Compound & Symmetry & Theory & Atomic volume [Å³ per atom] \\
\hline
CsKSbF₆ & P3m1, #156 & DFT (LDA) & 16.1 \\
Na2MoBr6 & R-3 & rVV10 & 28.4 \\
Nb2Ti2C3 & R3m & DFT-PBEsol & 11.7 \\
Zn₃S₂Te & I4̄m2, #119 & DFT-PBEsol & 21.9 \\